Computed values

We ran r2SCAN+D3(BJ)-ATM on trigonal HfNb₂Au₉ in P3̄m1 (remark: doubtful: a missing or small moment may come from starting with too little spin, or none) and found that its formation energy is 0.09 eV per atom.